DFT results

Within DFT-r2SCAN, BeZnS2 (space group R3m) (+1.6% biaxial strain in the (0001) plane) is found to have an elastic strain energy of 4.669 meV/atom and a ⟨σ∥⟩ (tension positive) of 2.825 GPa.

MgS2 (space group Pa-3) (+2% biaxial strain in the (001) plane, other dimensions held) was studied in PET-OMAD-S (machine-learned potential), where its elastic strain energy equals 6.689 meV/atom and its ⟨σ∥⟩ (tension positive) equals 2.764 GPa.

Within HISS, ordered NiSn1.25Ge0.75 (space group P-43m) (+0.8% uniaxial strain along [001]) is found to have an elastic strain energy of 0.511 meV/atom and a uniaxial tensile stress (negative in compression) of 1.137 GPa.

CeFeGe3 (space group I4mm) (+1% uniaxial strain along [001]) was studied in rSCAN, where its elastic strain energy equals 0.580 meV/atom and its uniaxial tensile stress (negative in compression) equals 1.489 GPa.

15R-ZnS (+3.6% uniaxial strain along [11-20], other dimensions held) was studied in MACE-MPA-0 (machine-learned potential), where its elastic strain energy equals 8.833 meV/atom and its uniaxial tensile stress (negative in compression) equals 3.765 GPa.

Within TPSS, Mg2AgAlSe4 (space group I-42m) (+2.4% biaxial strain in the (001) plane) is found to have an elastic strain energy of 3.859 meV/atom and a ⟨σ∥⟩ (tension positive) of 0.976 GPa.

Within PET-OMat-S (machine-learned potential), NbCoSi (space group F-43m) (+4.5% uniaxial strain along [111]) is found to have an elastic strain energy of 21.15 meV/atom and a uniaxial tensile stress (negative in compression) of 9.868 GPa.

In2Al4P3Sb3 (space group P3m1) (-3% biaxial strain in the (11-20) plane) was studied in DFT-PBEsol, where its elastic strain energy equals 16.91 meV/atom and its ⟨σ∥⟩ (tension positive) equals -3.303 GPa.

Within SOGGA, TeO2 (space group Fdd2) (-1% uniaxial strain along [010]) (remark: doubtful: it relaxed to a cell whose proportions differ from the given one's by over 8%) is found to have an elastic strain energy of 0.536 meV/atom and a uniaxial tensile stress (negative in compression) of -1.048 GPa.

Within DFT (LDA), CdHg5Te6 (space group P3m1) (+1.6% uniaxial strain along [0001]) is found to have an elastic strain energy of 1.470 meV/atom and a uniaxial tensile stress (negative in compression) of 0.894 GPa.

Within DFT-r2SCAN, CsSbCl6 (space group R-3) (+2.4% biaxial strain in the (0001) plane) is found to have an elastic strain energy of 1.908 meV/atom and a ⟨σ∥⟩ (tension positive) of 0.374 GPa.

Zn4AsPN6 (space group Cm) (+1% biaxial strain in the (010) plane) was studied in PET-OMAD-S (machine-learned potential), where its elastic strain energy equals 2.199 meV/atom and its ⟨σ∥⟩ (tension positive) equals 3.220 GPa.

Within HSE06+D3(BJ), RuSe2 (space group C2/m) (+1.2% shear strain between [001] and [010]) is found to have an elastic strain energy of 0.689 meV/atom and a shear stress σs of 1.010 GPa.

ordered Mg0.75Zn0.25O (space group Cmmm) (+1.2% biaxial strain in the (001) plane) was studied in DFT-r2SCAN, where its elastic strain energy equals 3.026 meV/atom and its ⟨σ∥⟩ (tension positive) equals 4.463 GPa.

SnO2 (space group Pbca) (+1.5% biaxial strain in the (001) plane, other dimensions held) was studied in optPBE-vdW, where its elastic strain energy equals 5.063 meV/atom and its ⟨σ∥⟩ (tension positive) equals 4.365 GPa.

Within DFT-PBEsol, ordered Ba0.5Ca0.5InAlTe4 (space group P422) (-3% biaxial strain in the (001) plane, other dimensions held) is found to have an elastic strain energy of 12.05 meV/atom and a ⟨σ∥⟩ (tension positive) of -2.053 GPa.

Ca2V2O7 (space group P-1) (+3% uniaxial strain along [010], other dimensions held) was studied in DFT-PBEsol, where its elastic strain energy equals 4.752 meV/atom and its uniaxial tensile stress (negative in compression) equals 3.805 GPa.

Within SevenNet-l3i5 (machine-learned potential), BeS (space group P42/mnm) (+0.5% uniaxial strain along [001]) is found to have an elastic strain energy of 0.178 meV/atom and a uniaxial tensile stress (negative in compression) of 0.752 GPa.

Within r2SCAN+D3(BJ)-ATM, YSc2AlN4 (space group R-3m) (-1.6% biaxial strain in the (10-10) plane) is found to have an elastic strain energy of 8.272 meV/atom and a ⟨σ∥⟩ (tension positive) of -7.517 GPa.

Within r2SCAN+D3(BJ), BaBi2O4 (space group C2/m) (-1.2% biaxial strain in the (100) plane) is found to have an elastic strain energy of 1.253 meV/atom and a ⟨σ∥⟩ (tension positive) of -0.912 GPa.

Within PET-OMat-S (machine-learned potential), hexagonal LiO (space group P63/mmc) (+0.8% biaxial strain in the (0001) plane) is found to have an elastic strain energy of 0.727 meV/atom and a ⟨σ∥⟩ (tension positive) of 1.721 GPa.

Ga4NP2As (space group Cm) (+2.4% biaxial strain in the (001) plane, other dimensions held) was studied in SevenNet-0 (machine-learned potential), where its elastic strain energy equals 10.01 meV/atom and its ⟨σ∥⟩ (tension positive) equals 3.309 GPa.

LiVCoAl (space group F-43m) (-1.2% biaxial strain in the (001) plane) was studied in vdW-DF-cx, where its elastic strain energy equals 2.997 meV/atom and its ⟨σ∥⟩ (tension positive) equals -3.316 GPa.

ordered Zr0.5Ti0.5Te2 (space group P2/m) (+1.8% shear strain between [010] and [100]) was studied in HSE06+D3(BJ), where its elastic strain energy equals 0.904 meV/atom and its shear stress σs equals 0.594 GPa.